At the vdW-DF-cx level, Nb₂Se [C2/m] shows an electronic DOS in a window of about ±0.4 eV centered on the Fermi energy of 0.614 states/eV per atom.
At the WC level, CaPt3Cu2 [P6/mmm] shows an electronic DOS in a window of about ±0.4 eV centered on the Fermi energy of 0.573 states/eV per atom.
At the HSE12 level, Sb substituting for Ge (next to 1 Ge, 4 Hf and 4 Ta) in Hf2Ta3Ge4 [P21/c] (1 in 16) shows an electronic DOS in a window of about ±0.4 eV centered on the Fermi energy of 0.299 states/eV per atom.
According to r2SCAN, the Vac_{Al}⁰ defect in AlGa₃Sr₂ [P6̄m2] (24-atom simulation cell) has an electronic DOS in a window of about ±0.4 eV centered on the Fermi energy of 0.427 states/eV per atom.
At the HISS level, MgPt6Bi [P4/mmm] shows an electronic DOS in a window of about ±0.4 eV centered on the Fermi energy of 0.396 states/eV per atom.
According to M11-L, Al₁₁Cu₅ [P4mm] has an electronic DOS in a window of about ±0.4 eV centered on the Fermi energy of 0.329 states/eV per atom.
At the r2SCAN level, AuRhP₂O₈ [C2/m] shows an electronic DOS in a window of about ±0.4 eV centered on the Fermi energy of 0.387 states/eV per atom.
According to SG4, the Sb_{Si} defect in V₄C₂Si [Cmcm] (1 of 6 replaced) has an electronic DOS in a window of about ±0.4 eV centered on the Fermi energy of 0.641 states/eV per atom.
At the r2SCAN-L level, CuMn5S8 [I-4m2] shows an electronic DOS in a window of about ±0.4 eV centered on the Fermi energy of 0.591 states/eV per atom, a spin polarization near EF of -43.64 % and a maximum spin magnetic moment on a single atom of 3.720 μ_B.
According to HSE06, the Nᵢ⁰ defect in Mo₆WTa₅ [Immm] (24-atom simulation cell) has an electronic DOS in a window of about ±0.4 eV centered on the Fermi energy of 0.447 states/eV per atom.
At the LDA level, the Vac_{Ge}⁰ defect (site 3 of 4) in Ni₃CoGe₄ [Pm] (32-atom simulation cell) shows an electronic DOS in a window of about ±0.4 eV centered on the Fermi energy of 0.469 states/eV per atom.
At the PBEsol level, AgBiSb2Te4 [I4/mmm] shows an electronic DOS in a window of about ±0.4 eV centered on the Fermi energy of 0.482 states/eV per atom and a highest Γ-point phonon frequency of the simulation cell of 114.2 cm^-1.